- zirconium nitride ZrN (space group No. 225), in shear on (111) along [1-10], other stresses relaxed: DFT-r2SCAN shortest Zr-N distance (among the unstrained crystal's neighbours, at the highest stress) 2.17 Å, longest Zr-N distance (among the unstrained crystal's neighbours, at the highest stress) 2.57 Å
- bare Al(111), ordered monolayer of the phosphonic acid C6H7O3P (R-PO(OH)2 → RPO3* + H2, R = phenyl), 3.63 molecules per nm², 1 per cell: BEEF-vdW on rev-vdW-DF2 geometries (remark: not checked against measurements; a thicker slab binds a little more weakly) reaction energy per molecule (from the uncoated surface and the gas, negative if favourable) -3.34 eV
- reaction Cu(hfac)2* + H* → Cu(hfac)* + Hhfac* on Al-terminated θ-CuAl2(001) precovered with 10.9 H per nm², 1.83 nm² cell, Hhfac: hexafluoroacetylacetone (enol), hfac: hexafluoroacetylacetonate: r2SCAN+rVV10//rev-vdW-DF2 (remark: the same calculation in rev-vdW-DF2 missed its lab check on clean surfaces' barriers; the surface itself rearranges; the layer rearranges into a higher form than its reference, and a lower one may exist; only an estimate, as no saddle converged; the clean surface's cell may differ in width; it binds differently on the clean surface) energy of the transition state less that on the clean surface, both relative to the gas 1.27 eV
- zircon-type HfSiO4, Si vacancy defect paired with a Ti-on-Hf substitution (Vac_Si–Ti_Hf), charge -1, spin 1/2, about C2v symmetry, nucleus: Ti with 6 O at 1.75 to 2.37 Å, part of the defect, 3.43 Å from the atom with the most spin: r2SCAN on HSE06 geometries (remark: transition-metal guests' couplings missed their lab check; in a test radical the isotropic part was over 25% off the all-electron value) isotropic ⁴⁷Ti hyperfine coupling a 0.07 MHz, axial ⁴⁷Ti hyperfine coupling b (A∥ = a + 2b) -0.07 MHz